- MgI2 (space group R-3m, rhombohedral): LDA bulk modulus 22 GPa
- OsFe3B8 (space group Amm2): rev-vdW-DF2 calculated band gap 0.00 eV